DFT results

Within HSE06, Sr₂CdMoO₆ [C2/m] is found to have a calculated min. direct gap of 3.79 eV.
Within HSE06, Pr₄Sc₃Rh₅O₁₈ [P2₁/c] (remark: 4f levels left out) is found to have a calculated min. direct gap of 2.53 eV.